amorphous In-Ga-Zn oxide (In:Ga:Zn = 3:1:2), O atom (bonded to 3 In and 1 Zn; 2.56 Å from the defect) at interstitial H (charge +1; as a hydroxyl; nearest metals Zn at 2.4 Å, In at 2.5 Å, Zn at 2.7 Å, In at 2.8 Å and Ga at 2.8 Å) by r²SCAN (remark: not checked against measurements; a learned potential made the glass; without the cell's charged background, about 0.2 eV higher per unit of positive charge; with the core hole its sign may differ) => initial-state O 1s binding-energy shift (relative to its element's mean in the defect-free film) -0.16 eV, initial-state O 1s binding-energy shift (relative to the same atom without the defect) 0.07 eV
non-crystalline In-Zn oxide of metal composition In:Zn = 1:1, O atom (bonded to 3 In and 1 Zn; 1.84 Å from the defect) at interstitial H (charge -1; as a hydroxyl; nearest metals Zn at 2.5 Å, Zn at 2.7 Å, In at 2.8 Å, In at 2.8 Å and In at 3.0 Å) by r²SCAN (remark: not checked against measurements; a learned potential made the glass; it may ionize in a larger cell; metals trap two of the electrons, and in HSE06 such forms are almost never as stable as charge +1; without the cell's charged background, about 0.2 eV higher per unit of positive charge; with the core hole its sign may differ) => initial-state O 1s binding-energy shift (relative to its element's mean in the defect-free film) -0.20 eV, initial-state O 1s binding-energy shift (relative to the same atom without the defect) 0.14 eV
amorphous oxide with a metal composition of In:Ga:Zn = 3:2:1, O atom (bonded to 2 In and 1 Ga; 3.49 Å from the defect) at an O vacancy (charge +2; the missing O was bonded to 1 In, 2 Ga and 1 Zn; nearest metals In at 2.3 Å, Ga at 2.3 Å, Ga at 2.4 Å, Zn at 2.9 Å and Ga at 3.0 Å) by r²SCAN (remark: not checked against measurements; a learned potential made the glass; without the cell's charged background, about 0.2 eV higher per unit of positive charge; with the core hole its sign may differ) => initial-state O 1s binding-energy shift (relative to its element's mean in the defect-free film) -0.05 eV, initial-state O 1s binding-energy shift (relative to the same atom without the defect) 0.07 eV
non-crystalline In-Ga oxide of metal composition In:Ga = 1:2, O atom (neighbours Ga at 1.83 Å (which has 4 O), In at 2.08 Å (5 O), In at 2.20 Å (6 O)), melt-quench model no. 3, without defects by r²SCAN (remark: not checked against measurements; a learned potential made the glass) => initial-state O 1s binding-energy shift (relative to its element's mean in the defect-free film) -0.54 eV
non-crystalline In-Zn oxide of metal composition In:Zn = 1:2, O atom (bonded to 4 Zn; 3.66 Å from the defect) at an O vacancy (charge 0; the missing O was bonded to 4 Zn; nearest metals Zn at 1.4 Å, Zn at 1.6 Å, Zn at 1.7 Å, Zn at 2.3 Å and Zn at 3.1 Å) by r²SCAN (remark: not checked against measurements; a learned potential made the glass; with the core hole its sign may differ) => initial-state O 1s binding-energy shift (relative to its element's mean in the defect-free film) 0.09 eV, initial-state O 1s binding-energy shift (relative to the same atom without the defect) -0.03 eV
amorphous oxide with a metal composition of In:Ga:Zn = 4:1:1, O atom (of a hydroxyl; neighbours Ga at 2.12 Å (which has 5 O), In at 2.19 Å (6 O), In at 2.29 Å (6 O); H at 0.986 Å; 0.99 Å from the defect) at interstitial H (charge +1; as a hydroxyl; nearest metals Ga at 2.7 Å, Ga at 2.7 Å, In at 2.8 Å, In at 2.8 Å and In at 3.0 Å) by r²SCAN (remark: not checked against measurements; a learned potential made the glass; without the cell's charged background, about 0.2 eV higher per unit of positive charge; with the core hole its sign may differ) => initial-state O 1s binding-energy shift (relative to its element's mean in the defect-free film) 0.47 eV, initial-state O 1s binding-energy shift (relative to the same atom without the defect) 0.74 eV
non-crystalline Ga-Zn oxide of metal composition Ga:Zn = 5:1, O atom (bonded to 3 Ga; 2.79 Å from the defect) at an O vacancy (charge +2; the missing O was bonded to 3 Ga; nearest metals Ga at 1.8 Å, Ga at 2.0 Å, Ga at 2.4 Å, Ga at 3.2 Å and Ga at 3.2 Å) by r²SCAN (remark: not checked against measurements; a learned potential made the glass; without the cell's charged background, about 0.2 eV higher per unit of positive charge; with the core hole its sign may differ) => initial-state O 1s binding-energy shift (relative to its element's mean in the defect-free film) 0.56 eV, initial-state O 1s binding-energy shift (relative to the same atom without the defect) 0.17 eV
non-crystalline In-Ga oxide of metal composition In:Ga = 3:1, O atom (bonded to 3 In and 1 Ga; 3.08 Å from the defect) at an O vacancy holding two H (charge 0; as two H on metals; the missing O was bonded to 3 In and 1 Ga; nearest metals Ga at 2.1 Å, In at 2.2 Å, In at 2.2 Å, In at 2.3 Å and In at 3.6 Å) by r²SCAN (remark: not checked against measurements; a learned potential made the glass; with the core hole its sign may differ) => initial-state O 1s binding-energy shift (relative to its element's mean in the defect-free film) 0.29 eV, initial-state O 1s binding-energy shift (relative to the same atom without the defect) -0.08 eV